Q: What does PBEsol give for the band of the O-H stretch of weakly hydrogen-bonded OH bonded to Si (the higher in wavenumber of 2 such; 2 modes per cell) at the reacting site before the step O-SiMe3* + MoO2Cl2 → O-MoO2Cl* + SiMe3Cl (earlier: SiMe3(NMe2) binds at O-H and loses NMe2 as HNMe2) on OH-terminated α-cristobalite SiO2(101) with 4.9 single Si-OH groups per nm² (computational cell 1.6 nm² in area) (remark: such values missed their lab check in r2SCAN+rVV10)?
A: The intensity-weighted harmonic frequency ΣI_iω_i/ΣI_i is 3574 cm-1.